Computed values

[DFT-r2SCAN] FeSeS (No. 14): electron effective mass for density of states calculations = 3.6 m_e, electron effective density of states (Nc) at 300 K = 1.7e+20 cm^-3, energy of the next conduction band above the lowest one = 0.00 eV, hole eff. mass = 1.3 m_e, hole DOS effective mass = 2.0 m_e, hole effective density of states (Nv) at 300 K = 7.3e+19 cm^-3
[DFT-r2SCAN] Ta2V3Ru (No. 166): colour parameter L* = 83, CIE 1976 a* coordinate = -1, yellowness (b*) = 1, C* = 2
[r2SCAN+U+rVV10] TlCoScCl6 (No. 5): energy above the ground-state hull = 29 meV/atom, mass density = 3.51 g/cm3, heat of formation with spin-orbit effects included = -1.656 eV atom⁻¹
[DFT-r2SCAN] MnZr4S8 (No. 216): number of 3d electrons per manganese atom in filled states = 5.3, Mn 3d-band center vs. EF (occupied states) = -4.11 eV, number of 4d electrons per zirconium atom in filled states = 2.7, number of 3p electrons per sulfur atom in filled states = 4.7, S 3p-band center vs. EF (occupied states) = -4.20 eV
[DFT-r2SCAN] Rb2IrTe3O12 (No. 12): EFG Vzz (Rb) = 0.82 ×10²¹ V/m², EFG asymmetry (Rb) = 0.36, Rb quadrupolar coupling magnitude = 2.63 MHz, max. NQR freq. (Rb) = 1.35 MHz
[DFT-r2SCAN] MnAuZn6 (No. 123): second-order elastic constant C11 = 156 GPa, second-order elastic constant C12 = 63.0 GPa, second-order elastic constant C13 = 100 GPa, second-order elastic constant C33 = 119 GPa, second-order elastic constant C44 = 53.9 GPa, second-order elastic constant C66 = 38.2 GPa
[DFT-r2SCAN] La3IrZn3 (C2/m): cell volume per atom = 24.6 Å3/atom
[DFT-r2SCAN] Fe3Co (No. 129): EFG Vzz (Co) = -0.37 ×10²¹ V/m², EFG asymmetry (Co) = 0.00, Co quadrupolar coupling magnitude = 3.78 MHz, max. NQR freq. (Co) = 0.811 MHz